Simulation summary

We ran PBEsol+U on a zinc atom occupying an aluminum lattice site (site 2 of 2) in AlInO3 in R3 (1/8 substitution) and found that its net spin magnetisation per cell is 0.999 μB and its max. atomic spin moment ms is 0.115 μB.
We ran SOGGA on a neutral Ba vacancy in BaZnOS in Pca21 (32-atom cell) and found that its net spin magnetisation per cell is 2 μB and its max. atomic spin moment ms is 0.340 μB.
When a phosphorus atom occupying a selenium lattice site (3-fold site) in CdPbSe2 in R3m (1/14 substitution) is calculated with DD-RSH-CAM, the net spin magnetisation per cell is 1 μB and the max. atomic spin moment ms is 0.221 μB.
When a neutral vacancy on the carbon sublattice (next to 2 C) in C3Cl4Se2 in P2_1/m (36-atom supercell) is calculated with r2SCAN+rVV10, the net spin magnetisation per cell is 0.000 μB and the max. atomic spin moment ms is 0.466 μB.